{"formula": "CaMgSbCl", "sg": "R-3m", "xc": "rVV10", "direction-averaged hole mass m_h (harmonic mean) [mₑ]": 0.411, "Voigt–Reuss–Hill shear modulus [GPa]": 21.52, "VRH Young's modulus [GPa]": 54.98, "second-order elastic constant C11 [GPa]": 67.50, "second-order elastic constant C12 [GPa]": 30.65}
{"formula": "Cs2Al2N2S", "sg": "C2/m", "xc": "DFT-LDA", "remark": "doubtful", "direction-averaged hole mass m_h (harmonic mean) [mₑ]": 0.904}